Crystal, Theory, Energy from the start [eV]
"Si: silicon with 1 C, 2 O and 2 H added, structure f8aeed", PBEsol, -7.58